We ran DFT (PBEsol) on the (110) surface of HfZrZn (I4mm) (6.8 Å film) and found that its mean distance to the nearest neighbour is 2.784 Å, its distance between the film's outermost nuclei is 4.713 Å and its shortest distance between two atoms is 2.703 Å.

We ran rev-vdW-DF2 on GeSeSnTe (Pm, monoclinic) and found that its volume is 28 Å³/atom.

We ran PW91 on N incorporated on the S sublattice (N_S) in sphalerite (SZn) (25% N substitution) (remark: doubtful) and found that its net spin moment of the cell is 0.248 μB and its largest spin moment on one atom is 0.042 μB.

When SeTa2 (100) (P4/nmm, tetragonal) (film 5.0 angstroms in thickness) is calculated with MACE-MPA-0 (machine-learned potential), the surface energy is 1.8 J/m2.